Simulation summary

crystal, space group, system, method, result
NaLuTi2O6, "Pmc2_1, No. 26", -, HSE06, calculated minimum direct band gap 4.60 eV
SrSeO3, "P2_1/m, No. 11", -, r²SCAN, vertical energy gap from the conduction band edge to the next band up 0.82 eV; smallest energy separation to the next band among states near the valence band maximum 0.00 eV; hole effective mass in the lightest direction 1.14 m_0; hole effective mass in the heaviest direction 5.63 m_0; energy separation between the VBM and the opposite-spin valence band edge 0.00 eV; energy separation between the highest and second-highest valence bands at the VBM k-point 0.35 eV
CrB-type HfAl, -, -, "r2SCAN, for its lowest face", specific surface energy 1.87 J/m2; WF 4.27 eV
VMo4Si3, I4/mcm, (211) surface, r²SCAN, surface energy per unit area 2.54 J/m2
Zn2GaO2N, Cmc21, -, DD-RSH-CAM with spin-orbit coupling, calculated lowest direct band-to-band transition energy minus band gap in DD-RSH-CAM 0.00 eV
Sr2InGe, "P2_1/m, No. 11", "neutral indium vacancy, In-rich", r²SCAN, defect formation enthalpy ΔHf 1.51 eV
Fe3Pt4Ag, P4/mmm, -, r²SCAN, site magnetic moment (max.) 3.43 μB; Js 1.15 T; spin polarization ratio at the Fermi energy (absolute value) 43 %; energetic preference for ferromagnetism over the lowest-lying alternative ordering 22 meV per magnetic atom
K4OI2, "I4/mmm, No. 139", -, r²SCAN, mean atomic volume 34.7 A^3/atom
ScTiNi2Sn2, "R3m, No. 160", -, r2SCAN+rVV10, crystal elongation from the Wulff construction 1; flatness of the minimum-surface-energy crystal shape 1.06; relative area of the most exposed facet family in the Wulff construction 23 %; Wulff-averaged surface energy 1.85 J/m2; formation energy ΔEf for a 5 nm crystallite -0.365 eV/atom; Wulff shape sphericity Ψ 0.96
BaGaF5, "P2_12_12_1, No. 19", -, r²SCAN, calculated minimum direct band gap 7.11 eV
FeIn3Al8Sb12, P1, (101) surface, r2SCAN+rVV10, surface energy per unit area 0.70 J/m2
CdAlAsSe, "R3m, No. 160", carriers: holes, "a thermal average over PBEsol's bands (fitted to HSE06's, with spin-orbit coupling)", hole conductivity effective mass (HSE06 bands) 0.504 m_0
Ga4Al2O9, "C2/m, No. 12", neutral oxygen vacancy, r²SCAN, change in total supercell magnetisation on introducing a vacancy 0.00 μB
NaAlSiO4, "P2_13, No. 198", -, DD-RSH-CAM, calculated E_gap 9.60 eV
Rb2Sn3O7, "Pnma, No. 62", -, r2SCAN+rVV10, crystallographic density Dx 6.06 g/cm³; ΔE vs. competing phases -44 meV atom⁻¹; atomization energy per atom 4.60 eV/atom
ordered NiGe0.5Si0.5, "P2_1/m, No. 11", compare: elements, BEEF-vdW, BEEF-vdW formation energy -0.342 eV/atom; Bayesian error estimate for the energy of formation (BEEF-vdW) 0.113 eV/atom